DFT results

Ir [Fm-3m], isolated 0.67 nm thick (111) slab, thickness: 3 atomic layers, top-side adsorbate: ordered H at 7.8 atoms/nm², temperature: 300 K, transport direction: [10-1] by RPBE on rescaled r2SCAN geometries (remark: not checked against measurements) -> G_ball/W (ΔE_F = -0.2 eV) 13.9 G₀/nm, G_ball/W (ΔE_F = -0.1 eV) 13.5 G₀/nm, G_ball/W (ΔE_F = +0.1 eV) 13.1 G₀/nm, G_ball/W (ΔE_F = +0.2 eV) 13.5 G₀/nm
non-crystalline Zr2Al2O7, reaction Al-O + NH3 → Al-NH2 + H-O of one molecule with one Al-O bond, at one 1.96 Å bond picked as typical, with the attacked Al bonded to 5 O, and the leaving O to 1 Al and 2 Zr at angles of 102° and 139° to the bond, at the transition state by r2SCAN+rVV10 (remark: a learned potential made the glass; other bonds change too; the attacked bond doesn't fully break) -> net charge on the attacked Al by Bader partitioning 2.48 e, AIM charge on the departing oxygen atom -1.28 e, QTAIM charge of the molecule's N atom -1.64 e, Bader charge of the transferred hydrogen 0.55 e
BC adsorbed on Ru(0001) by r2SCAN+rVV10//rev-vdW-DF2 (remark: the same calculation in rev-vdW-DF2 missed its lab check) -> formation energy relative to BH3(g), CH4(g) and H2(g) 0.07 eV
Heusler MgNi2In [Fm-3m], after r2SCAN structural relaxation by LAK + Boltzmann transport with a constant mean free path (remark: not checked against measurements) -> three-axis average of the transverse orbital MR at a field-mean free path product of 100 T nm 1.2 %, three-axis average of the transverse orbital MR at a field-mean free path product of 1000 T nm 24 %, longitudinal orbital magnetoresistance Δρ/ρ at Bℓ = 100 T nm, averaged over three axes 0.16 %, longitudinal orbital magnetoresistance Δρ/ρ at Bℓ = 1000 T nm, averaged over three axes 4.2 %